Task: estimate the r²SCAN+U+rVV10 result for Cl8Li3Tl3V in R-3m.
Answer: magnetisation 0.098 T

Task: estimate the r²SCAN+U result for Cu2MnO5 in P-1.
Answer: electron density of states mass 6.5 m_e, effective density of conduction states at 300 K 4.2e+20 per cm³, distance to the next conduction band of its spin 0.03 eV, hole mass 5.7 m_e, hole density of states mass 4.5 m_e and effective density of valence states at 300 K 2.4e+20 per cm³

Q: What does DFT (r2SCAN) give for CrPt6Ta in P4/mmm?
A: The resistivity times mean free path along worst axis is 19.1 ×10⁻¹⁶ Ω m² and the spin polarisation of current is 15 %.

Task: estimate the DFT (r2SCAN) result for La2MgRh2 in Immm.
Answer: mean Bader basin volume (La) 23.5 Å³, mean Bader basin volume (Mg) 8.6 Å³ and mean Bader basin volume (Rh) 30.0 Å³